We ran r²SCAN with spin–orbit coupling on conduction electrons in In$_2$AlAs$_3$ (I-4m2) and found that its Seebeck coefficient at 900 K (doping 1e+18 per cm³) is -300 μV/K and its Seebeck coefficient at 900 K (doping 1e+19 per cm³) is -138 μV/K.
When free holes in NaLaTiO$_4$ (P4/nmm) is calculated with r²SCAN with spin–orbit coupling (remark: The holes are so heavy that they may hop rather than move in bands, which the calculation assumes), the Seebeck coefficient at 900 K (doping 1e+18 per cm³) is 890 μV/K, the Seebeck coefficient at 900 K (doping 1e+19 per cm³) is 692 μV/K, the Seebeck coefficient at 900 K (doping 1e+20 per cm³) is 494 μV/K and the Seebeck coefficient at 900 K (doping 1e+21 per cm³) is 295 μV/K.
We ran r²SCAN with spin–orbit coupling on electrons in BaLaAgSe3 (Cmcm) and found that its Seebeck coefficient at 900 K (doping 1e+18 per cm³) is -615 μV/K, its Seebeck coefficient at 900 K (doping 1e+19 per cm³) is -417 μV/K, its Seebeck coefficient at 900 K (doping 1e+20 per cm³) is -226 μV/K and its Seebeck coefficient at 900 K (doping 1e+21 per cm³) is -72 μV/K.
When conduction electrons in SrCa$_2$Te$_3$ (Immm) is calculated with r²SCAN with spin–orbit coupling, the Seebeck coefficient at 900 K (doping 1e+18 per cm³) is -628 μV/K, the Seebeck coefficient at 900 K (doping 1e+19 per cm³) is -430 μV/K, the Seebeck coefficient at 900 K (doping 1e+20 per cm³) is -238 μV/K and the Seebeck coefficient at 900 K (doping 1e+21 per cm³) is -85 μV/K.
When free holes in ZnV$_2$O$_6$ (P-1) is calculated with r²SCAN with spin–orbit coupling, the Seebeck coefficient at 900 K (doping 1e+18 per cm³) is 815 μV/K, the Seebeck coefficient at 900 K (doping 1e+19 per cm³) is 616 μV/K, the Seebeck coefficient at 900 K (doping 1e+20 per cm³) is 418 μV/K and the Seebeck coefficient at 900 K (doping 1e+21 per cm³) is 219 μV/K.
When free holes in IOF$_3$ (P2$_1$2$_1$2$_1$) is calculated with HSE06 with spin–orbit coupling, the Seebeck coefficient at 900 K (doping 1e+18 per cm³) is 700 μV/K, the Seebeck coefficient at 900 K (doping 1e+19 per cm³) is 502 μV/K, the Seebeck coefficient at 900 K (doping 1e+20 per cm³) is 306 μV/K and the Seebeck coefficient at 900 K (doping 1e+21 per cm³) is 133 μV/K.
When free holes in BaSrMgTeO$_6$ (F-43m) is calculated with HSE06 with spin–orbit coupling, the Seebeck coefficient at 900 K (doping 1e+18 per cm³) is 838 μV/K, the Seebeck coefficient at 900 K (doping 1e+19 per cm³) is 640 μV/K, the Seebeck coefficient at 900 K (doping 1e+20 per cm³) is 441 μV/K and the Seebeck coefficient at 900 K (doping 1e+21 per cm³) is 244 μV/K.
When conduction electrons in ordered W$_{0.75}$Mo$_{0.25}$Te$_{1.5}$Se$_{0.5}$ (P3m1) is calculated with HSE06 with spin–orbit coupling, the Seebeck coefficient at 900 K (doping 1e+18 per cm³) is -83 μV/K, the Seebeck coefficient at 900 K (doping 1e+19 per cm³) is -164 μV/K and the Seebeck coefficient at 900 K (doping 1e+20 per cm³) is -133 μV/K.
We ran HSE06 with spin–orbit coupling on free holes in SrGe$_2$O$_5$ (P-1) and found that its Seebeck coefficient at 900 K (doping 1e+18 per cm³) is 804 μV/K, its Seebeck coefficient at 900 K (doping 1e+19 per cm³) is 605 μV/K, its Seebeck coefficient at 900 K (doping 1e+20 per cm³) is 407 μV/K and its Seebeck coefficient at 900 K (doping 1e+21 per cm³) is 207 μV/K.
When electrons in Bi4SiSe7 (P-3m1) is calculated with r²SCAN with spin–orbit coupling (remark: The undoped crystal's own electrons and holes change the coefficient by 10 μV/K or more up to 10¹⁸ per cm³ at 300 K, up to 10¹⁹ at 600 K and up to 10²⁰ at 900 K, and the second set's often at heavier doping and lower temperature too. Those values hang on the gap, and on giving electrons and holes the same relaxation time. r2SCAN usually makes a gap too narrow. HSE06 gives these bands a gap of 0.22 eV), the Seebeck coefficient at 900 K (doping 1e+18 per cm³) is -89 μV/K, the Seebeck coefficient at 900 K (doping 1e+19 per cm³) is -96 μV/K and the Seebeck coefficient at 900 K (doping 1e+20 per cm³) is -117 μV/K.
When free holes in Ba$_2$CdB$_6$O$_{12}$ (R-3) is calculated with HSE06 with spin–orbit coupling, the Seebeck coefficient at 900 K (doping 1e+18 per cm³) is 805 μV/K, the Seebeck coefficient at 900 K (doping 1e+19 per cm³) is 607 μV/K, the Seebeck coefficient at 900 K (doping 1e+20 per cm³) is 408 μV/K and the Seebeck coefficient at 900 K (doping 1e+21 per cm³) is 209 μV/K.
We ran HSE06 with spin–orbit coupling on conduction electrons in benitoite-type BaZrSi$_3$O$_9$ and found that its Seebeck coefficient at 900 K (doping 1e+18 per cm³) is -757 μV/K, its Seebeck coefficient at 900 K (doping 1e+19 per cm³) is -559 μV/K, its Seebeck coefficient at 900 K (doping 1e+20 per cm³) is -361 μV/K and its Seebeck coefficient at 900 K (doping 1e+21 per cm³) is -164 μV/K.
We ran HSE06 with spin–orbit coupling on conduction electrons in SnSe$_2$ (R-3m) and found that its Seebeck coefficient at 900 K (doping 1e+18 per cm³) is -422 μV/K, its Seebeck coefficient at 900 K (doping 1e+19 per cm³) is -400 μV/K, its Seebeck coefficient at 900 K (doping 1e+20 per cm³) is -214 μV/K and its Seebeck coefficient at 900 K (doping 1e+21 per cm³) is -71 μV/K.
When free holes in CdGaPS (R3m) is calculated with HSE06 with spin–orbit coupling, the Seebeck coefficient at 900 K (doping 1e+18 per cm³) is 660 μV/K, the Seebeck coefficient at 900 K (doping 1e+19 per cm³) is 462 μV/K, the Seebeck coefficient at 900 K (doping 1e+20 per cm³) is 270 μV/K and the Seebeck coefficient at 900 K (doping 1e+21 per cm³) is 116 μV/K.
When free holes in V$_2$MoO$_8$ (Cmm2) is calculated with r²SCAN with spin–orbit coupling (remark: The undoped crystal's own electrons and holes change the coefficient by 10 μV/K or more up to 10¹⁸ per cm³ at 900 K, and the second set's often at heavier doping and lower temperature too. Those values hang on the gap, and on giving electrons and holes the same relaxation time. r2SCAN usually makes a gap too narrow. HSE06 gives these bands a gap of 2.12 eV), the Seebeck coefficient at 900 K (doping 1e+18 per cm³) is 563 μV/K, the Seebeck coefficient at 900 K (doping 1e+19 per cm³) is 572 μV/K, the Seebeck coefficient at 900 K (doping 1e+20 per cm³) is 377 μV/K and the Seebeck coefficient at 900 K (doping 1e+21 per cm³) is 183 μV/K.
We ran HSE06 with spin–orbit coupling on conduction electrons in PtAlTaO$_6$ (P4$_2$nm) and found that its Seebeck coefficient at 900 K (doping 1e+18 per cm³) is -650 μV/K, its Seebeck coefficient at 900 K (doping 1e+19 per cm³) is -454 μV/K, its Seebeck coefficient at 900 K (doping 1e+20 per cm³) is -275 μV/K and its Seebeck coefficient at 900 K (doping 1e+21 per cm³) is -153 μV/K.
When conduction electrons in ZnIn$_2$SnP$_4$ (I-42m) is calculated with HSE06 with spin–orbit coupling, the Seebeck coefficient at 900 K (doping 1e+18 per cm³) is -386 μV/K, the Seebeck coefficient at 900 K (doping 1e+19 per cm³) is -215 μV/K and the Seebeck coefficient at 900 K (doping 1e+20 per cm³) is -138 μV/K.
When conduction electrons in BaSe$_2$F$_{10}$ (C2/c) is calculated with HSE06 with spin–orbit coupling, the Seebeck coefficient at 900 K (doping 1e+18 per cm³) is -775 μV/K, the Seebeck coefficient at 900 K (doping 1e+19 per cm³) is -577 μV/K, the Seebeck coefficient at 900 K (doping 1e+20 per cm³) is -379 μV/K and the Seebeck coefficient at 900 K (doping 1e+21 per cm³) is -180 μV/K.
We ran r²SCAN with spin–orbit coupling on electrons in SrSc2O4 (Pnma) and found that its Seebeck coefficient at 900 K (doping 1e+18 per cm³) is -639 μV/K, its Seebeck coefficient at 900 K (doping 1e+19 per cm³) is -441 μV/K, its Seebeck coefficient at 900 K (doping 1e+20 per cm³) is -248 μV/K and its Seebeck coefficient at 900 K (doping 1e+21 per cm³) is -90 μV/K.
When conduction electrons in Ba$_3$P$_6$O$_6$N$_8$ (P-3) is calculated with r²SCAN with spin–orbit coupling, the Seebeck coefficient at 900 K (doping 1e+18 per cm³) is -746 μV/K, the Seebeck coefficient at 900 K (doping 1e+19 per cm³) is -548 μV/K, the Seebeck coefficient at 900 K (doping 1e+20 per cm³) is -350 μV/K and the Seebeck coefficient at 900 K (doping 1e+21 per cm³) is -154 μV/K.
When electrons in RbHoS2 (R-3m) is calculated with DFT-HSE06, the Seebeck coefficient at 900 K (doping 1e+18 per cm³) is -671 μV/K, the Seebeck coefficient at 900 K (doping 1e+19 per cm³) is -473 μV/K, the Seebeck coefficient at 900 K (doping 1e+20 per cm³) is -278 μV/K and the Seebeck coefficient at 900 K (doping 1e+21 per cm³) is -112 μV/K.
When free holes in Pd$_3$PtS$_4$ (P4$_2$/m) is calculated with r²SCAN with spin–orbit coupling (remark: The undoped crystal's own electrons and holes change the coefficient by 10 μV/K or more up to 10¹⁹ per cm³ at 300 K, up to 10²⁰ at 600 K and up to 10²⁰ at 900 K, and the second set's often at heavier doping and lower temperature too. Those values, of which some even have their sign reversed, hang on the gap, and on giving electrons and holes the same relaxation time. r2SCAN usually makes a gap too narrow. HSE06 gives these bands a gap of 0.76 eV), the Seebeck coefficient at 900 K (doping 1e+18 per cm³) is -44 μV/K, the Seebeck coefficient at 900 K (doping 1e+19 per cm³) is -36 μV/K, the Seebeck coefficient at 900 K (doping 1e+20 per cm³) is 43 μV/K and the Seebeck coefficient at 900 K (doping 1e+21 per cm³) is 111 μV/K.
When free holes in NH$_4$AgMoS$_4$ (I-4) is calculated with HSE06 with spin–orbit coupling, the Seebeck coefficient at 900 K (doping 1e+18 per cm³) is 801 μV/K, the Seebeck coefficient at 900 K (doping 1e+19 per cm³) is 603 μV/K, the Seebeck coefficient at 900 K (doping 1e+20 per cm³) is 405 μV/K and the Seebeck coefficient at 900 K (doping 1e+21 per cm³) is 207 μV/K.
We ran HSE06 with spin–orbit coupling on conduction electrons in ZnInGaSe$_2$S$_2$ (P1) and found that its Seebeck coefficient at 900 K (doping 1e+18 per cm³) is -437 μV/K, its Seebeck coefficient at 900 K (doping 1e+19 per cm³) is -245 μV/K and its Seebeck coefficient at 900 K (doping 1e+20 per cm³) is -94 μV/K.
When free holes in Li$_2$CeN$_2$ (P-3m1) is calculated with HSE06 with spin–orbit coupling, the Seebeck coefficient at 900 K (doping 1e+18 per cm³) is 772 μV/K, the Seebeck coefficient at 900 K (doping 1e+19 per cm³) is 574 μV/K, the Seebeck coefficient at 900 K (doping 1e+20 per cm³) is 379 μV/K and the Seebeck coefficient at 900 K (doping 1e+21 per cm³) is 208 μV/K.
We ran r²SCAN with spin–orbit coupling on electrons in KAs4O6(N3) (P6/mmm) and found that its Seebeck coefficient at 900 K (doping 1e+18 per cm³) is -616 μV/K, its Seebeck coefficient at 900 K (doping 1e+19 per cm³) is -420 μV/K, its Seebeck coefficient at 900 K (doping 1e+20 per cm³) is -241 μV/K and its Seebeck coefficient at 900 K (doping 1e+21 per cm³) is -132 μV/K.
When free holes in MgAl$_2$Cl$_8$ (C2/c) is calculated with r²SCAN with spin–orbit coupling (remark: The holes are so heavy that they may hop rather than move in bands, which the calculation assumes), the Seebeck coefficient at 900 K (doping 1e+18 per cm³) is 843 μV/K, the Seebeck coefficient at 900 K (doping 1e+19 per cm³) is 644 μV/K, the Seebeck coefficient at 900 K (doping 1e+20 per cm³) is 446 μV/K and the Seebeck coefficient at 900 K (doping 1e+21 per cm³) is 247 μV/K.
We ran r²SCAN with spin–orbit coupling on holes in Ga7AlAs8 (F-43m) and found that its Seebeck coefficient at 900 K (doping 1e+18 per cm³) is 624 μV/K, its Seebeck coefficient at 900 K (doping 1e+19 per cm³) is 435 μV/K, its Seebeck coefficient at 900 K (doping 1e+20 per cm³) is 249 μV/K and its Seebeck coefficient at 900 K (doping 1e+21 per cm³) is 106 μV/K.
When free holes in BaLaCuS$_3$ (Pnma) is calculated with r²SCAN with spin–orbit coupling (remark: The undoped crystal's own electrons and holes change the coefficient by 10 μV/K or more up to 10¹⁸ per cm³ at 900 K, and the second set's often at heavier doping and lower temperature too. Those values hang on the gap, and on giving electrons and holes the same relaxation time. r2SCAN usually makes a gap too narrow. HSE06 gives these bands a gap of 1.92 eV), the Seebeck coefficient at 900 K (doping 1e+18 per cm³) is 727 μV/K, the Seebeck coefficient at 900 K (doping 1e+19 per cm³) is 602 μV/K, the Seebeck coefficient at 900 K (doping 1e+20 per cm³) is 406 μV/K and the Seebeck coefficient at 900 K (doping 1e+21 per cm³) is 217 μV/K.
When free holes in CaV$_2$O$_2$F$_8$ (C2/m) is calculated with r²SCAN with spin–orbit coupling, the Seebeck coefficient at 900 K (doping 1e+18 per cm³) is 864 μV/K, the Seebeck coefficient at 900 K (doping 1e+19 per cm³) is 666 μV/K, the Seebeck coefficient at 900 K (doping 1e+20 per cm³) is 468 μV/K and the Seebeck coefficient at 900 K (doping 1e+21 per cm³) is 270 μV/K.
We ran r²SCAN with spin–orbit coupling on conduction electrons in Ba$_2$MgBiSb (Cmc2$_1$) (remark: The undoped crystal's own electrons and holes change the coefficient by 10 μV/K or more up to 10¹⁸ per cm³ at 900 K, and the second set's often at heavier doping and lower temperature too. Those values hang on the gap, and on giving electrons and holes the same relaxation time. r2SCAN usually makes a gap too narrow. HSE06 gives these bands a gap of 0.82 eV) and found that its Seebeck coefficient at 900 K (doping 1e+18 per cm³) is -358 μV/K, its Seebeck coefficient at 900 K (doping 1e+19 per cm³) is -358 μV/K, its Seebeck coefficient at 900 K (doping 1e+20 per cm³) is -182 μV/K and its Seebeck coefficient at 900 K (doping 1e+21 per cm³) is -74 μV/K.
We ran r²SCAN with spin–orbit coupling on free holes in CaSnO$_3$ (Imma) and found that its Seebeck coefficient at 900 K (doping 1e+18 per cm³) is 849 μV/K, its Seebeck coefficient at 900 K (doping 1e+19 per cm³) is 651 μV/K, its Seebeck coefficient at 900 K (doping 1e+20 per cm³) is 453 μV/K and its Seebeck coefficient at 900 K (doping 1e+21 per cm³) is 261 μV/K.